DFT results

formula & symmetry & method & result \\
\hline
MgRb$_2$Br$_4$ & I4/mmm, no. 139 & r²SCAN+rVV10 & magnitude of the Mg quadrupole coupling constant 1.95 MHz; position of the highest-frequency peak in the magnesium NQR spectrum 0.585 MHz \\
Ru$_2$TaTi$_3$ & P4/mmm, no. 123 & r2SCAN & magnitude of the Ru quadrupole coupling constant 6.96 MHz; position of the highest-frequency peak in the ruthenium NQR spectrum 2.09 MHz \\
AlZn$_2$Zr$_3$ & Cmmm, no. 65 & r2SCAN & magnitude of the Al quadrupole coupling constant 3.44 MHz; position of the highest-frequency peak in the aluminum NQR spectrum 1.00 MHz \\
TaTiCu$_6$S$_8$ & P-4m2, no. 115 & r2SCAN & magnitude of the Ta quadrupole coupling constant 18.3 MHz; position of the highest-frequency peak in the tantalum NQR spectrum 3.92 MHz \\
SrMgPd2Ga2 & P-3m1 & r2SCAN & magnitude of the Mg quadrupole coupling constant 6.34 MHz; position of the highest-frequency peak in the magnesium NQR spectrum 1.90 MHz; electric field gradient V$_{zz}$ at Pd 2.57 ×10²¹ V/m²; EFG asymmetry (Pd) 0.00; magnitude of the Pd quadrupole coupling constant 41.1 MHz; position of the highest-frequency peak in the palladium NQR spectrum 12.3 MHz \\
Ga$_3$Mg$_6$La$_2$ & P-62m, no. 189 & r2SCAN & magnitude of the Ga quadrupole coupling constant 16.3 MHz; position of the highest-frequency peak in the gallium NQR spectrum 8.48 MHz \\
CsGeF5 & Imma & r2SCAN & magnitude of the Ge quadrupole coupling constant 78.6 MHz; position of the highest-frequency peak in the germanium NQR spectrum 13.1 MHz \\
Cs2KMnCl6 & I4/mmm & r²SCAN+U+rVV10 & magnitude of the K quadrupole coupling constant 2.31 MHz; position of the highest-frequency peak in the potassium NQR spectrum 1.16 MHz; electric field gradient V$_{zz}$ at Mn -5.09 ×10²¹ V/m²; EFG asymmetry (Mn) 0.00; magnitude of the Mn quadrupole coupling constant 40.6 MHz; position of the highest-frequency peak in the manganese NQR spectrum 12.2 MHz \\
Cd$_3$NaRbS$_4$ & Cm, no. 8 & r²SCAN+rVV10 & magnitude of the Na quadrupole coupling constant 3.99 MHz; position of the highest-frequency peak in the sodium NQR spectrum 2.03 MHz \\
Mo$_3$VZr$_2$ & R-3m, no. 166 & r2SCAN & magnitude of the V quadrupole coupling constant 2.15 MHz; position of the highest-frequency peak in the vanadium NQR spectrum 0.460 MHz; electric field gradient V$_{zz}$ at Mo 2.73 ×10²¹ V/m²; EFG asymmetry (Mo) 0.02; magnitude of the Mo quadrupole coupling constant 1.45 MHz; position of the highest-frequency peak in the molybdenum NQR spectrum 0.435 MHz \\
Zr$_2$ScSr$_3$As$_6$ & C2/m, no. 12 & r²SCAN+rVV10 & magnitude of the Zr quadrupole coupling constant 4.99 MHz; position of the highest-frequency peak in the zirconium NQR spectrum 1.50 MHz \\
ZnMgEu & P-62m, no. 189 & r2SCAN & magnitude of the Mg quadrupole coupling constant 1.43 MHz; position of the highest-frequency peak in the magnesium NQR spectrum 0.396 MHz \\
PuBiSrO$_6$ & P-31c, no. 163 & r²SCAN+U & magnitude of the Bi quadrupole coupling constant 32.2 MHz; position of the highest-frequency peak in the bismuth NQR spectrum 5.37 MHz; electric field gradient V$_{zz}$ at O 4.55 ×10²¹ V/m²; EFG asymmetry (O) 0.82; magnitude of the O quadrupole coupling constant 2.82 MHz; position of the highest-frequency peak in the oxygen NQR spectrum 0.768 MHz \\
PdNiLaSb$_2$ & P4/nmm, no. 129 & r2SCAN & magnitude of the Ni quadrupole coupling constant 3.26 MHz; position of the highest-frequency peak in the nickel NQR spectrum 1.63 MHz; electric field gradient V$_{zz}$ at Pd -2.42 ×10²¹ V/m²; EFG asymmetry (Pd) 0.00; magnitude of the Pd quadrupole coupling constant 38.6 MHz; position of the highest-frequency peak in the palladium NQR spectrum 11.6 MHz \\
PuRbCl$_6$ & P-31c, no. 163 & r²SCAN+U & magnitude of the Cl quadrupole coupling constant 19.1 MHz; position of the highest-frequency peak in the chlorine NQR spectrum 9.57 MHz \\
Zn$_3$RuMg$_2$ & R-3m, no. 166 & r2SCAN & magnitude of the Ru quadrupole coupling constant 48.9 MHz; position of the highest-frequency peak in the ruthenium NQR spectrum 14.7 MHz; electric field gradient V$_{zz}$ at Zn -11.0 ×10²¹ V/m²; EFG asymmetry (Zn) 0.04; magnitude of the Zn quadrupole coupling constant 32.6 MHz; position of the highest-frequency peak in the zinc NQR spectrum 9.77 MHz \\
KCsPH & P3m1, no. 156 & r²SCAN+rVV10 & magnitude of the K quadrupole coupling constant 6.57 MHz; position of the highest-frequency peak in the potassium NQR spectrum 3.29 MHz; electric field gradient V$_{zz}$ at P 9.28 ×10²¹ V/m²; EFG asymmetry (P) 0.00; electric field gradient V$_{zz}$ at H 1.70 ×10²¹ V/m²; EFG asymmetry (H) 0.00 \\
Rh$_3$Sr$_2$Sb$_2$ & C2/m, no. 12 & r2SCAN & magnitude of the Sb quadrupole coupling constant 49.6 MHz; position of the highest-frequency peak in the antimony NQR spectrum 13.9 MHz \\
KBC4O8 & Cmcm & r2SCAN & magnitude of the B quadrupole coupling constant 0.484 MHz; position of the highest-frequency peak in the boron NQR spectrum 0.244 MHz \\
Mg$_2$MnP$_2$O$_8$ & P2$_1$/c, no. 14 & r²SCAN+U & magnitude of the Mn quadrupole coupling constant 30.1 MHz; position of the highest-frequency peak in the manganese NQR spectrum 8.66 MHz; electric field gradient V$_{zz}$ at P -1.25 ×10²¹ V/m²; EFG asymmetry (P) 0.47 \\
Rh$_2$MnHf & P4/mmm, no. 123 & r2SCAN & magnitude of the Mn quadrupole coupling constant 9.58 MHz; position of the highest-frequency peak in the manganese NQR spectrum 2.87 MHz; electric field gradient V$_{zz}$ at Rh -7.86 ×10²¹ V/m²; EFG asymmetry (Rh) 0.08 \\
ErNiAl$_2$ & Cmcm & r2SCAN & magnitude of the Al quadrupole coupling constant 7.56 MHz; position of the highest-frequency peak in the aluminum NQR spectrum 2.26 MHz \\
Ni$_9$LaGe$_4$ & I4/mcm, no. 140 & r2SCAN & magnitude of the Ge quadrupole coupling constant 22.4 MHz; position of the highest-frequency peak in the germanium NQR spectrum 3.71 MHz \\
MnMoZr & Imma, no. 74 & r2SCAN & magnitude of the Mo quadrupole coupling constant 4.39 MHz; position of the highest-frequency peak in the molybdenum NQR spectrum 1.31 MHz; electric field gradient V$_{zz}$ at Mn -1.81 ×10²¹ V/m²; EFG asymmetry (Mn) 0.59; magnitude of the Mn quadrupole coupling constant 14.4 MHz; position of the highest-frequency peak in the manganese NQR spectrum 4.07 MHz \\
C2H20GaNO14S2 & P21 & r²SCAN+rVV10 & magnitude of the Ga quadrupole coupling constant 4.49 MHz; position of the highest-frequency peak in the gallium NQR spectrum 2.28 MHz \\
PtBaSb & P6$_3$/mmc, no. 194 & r²SCAN+rVV10 & magnitude of the Sb quadrupole coupling constant 212 MHz; position of the highest-frequency peak in the antimony NQR spectrum 63.7 MHz \\
Zn$_4$B$_6$O$_{12}$Te & I-43m, no. 217 & r2SCAN & magnitude of the B quadrupole coupling constant 0.136 MHz; position of the highest-frequency peak in the boron NQR spectrum 0.068 MHz; electric field gradient V$_{zz}$ at O -9.69 ×10²¹ V/m²; EFG asymmetry (O) 0.89; magnitude of the O quadrupole coupling constant 6.00 MHz; position of the highest-frequency peak in the oxygen NQR spectrum 1.62 MHz \\
TiCu2Zn & P4/mmm & r2SCAN & magnitude of the Cu quadrupole coupling constant 4.43 MHz; position of the highest-frequency peak in the copper NQR spectrum 2.22 MHz; electric field gradient V$_{zz}$ at Zn -0.09 ×10²¹ V/m²; EFG asymmetry (Zn) 0.00; magnitude of the Zn quadrupole coupling constant 0.260 MHz; position of the highest-frequency peak in the zinc NQR spectrum 0.078 MHz \\
NiCrSi & P-62m, no. 189 & r2SCAN & magnitude of the Ni quadrupole coupling constant 5.80 MHz; position of the highest-frequency peak in the nickel NQR spectrum 3.24 MHz \\
Al$_5$ZrSc$_2$ & I4/mmm, no. 139 & r2SCAN & magnitude of the Zr quadrupole coupling constant 13.4 MHz; position of the highest-frequency peak in the zirconium NQR spectrum 4.03 MHz \\
C$_{10}$H$_{14}$Cl$_2$N$_2$O$_2$Pd & P-1, no. 2 & r²SCAN+rVV10 & magnitude of the O quadrupole coupling constant 11.3 MHz; position of the highest-frequency peak in the oxygen NQR spectrum 3.30 MHz; electric field gradient V$_{zz}$ at Cl 20.0 ×10²¹ V/m²; EFG asymmetry (Cl) 0.12; magnitude of the Cl quadrupole coupling constant 39.5 MHz; position of the highest-frequency peak in the chlorine NQR spectrum 19.8 MHz \\
Mn$_2$Cu$_2$Eu$_3$Ba$_2$O$_{12}$ & I4/mmm, no. 139 & r²SCAN+U & magnitude of the Cu quadrupole coupling constant 49.6 MHz; position of the highest-frequency peak in the copper NQR spectrum 24.8 MHz; electric field gradient V$_{zz}$ at Mn -3.23 ×10²¹ V/m²; EFG asymmetry (Mn) 0.98; magnitude of the Mn quadrupole coupling constant 25.8 MHz; position of the highest-frequency peak in the manganese NQR spectrum 6.84 MHz \\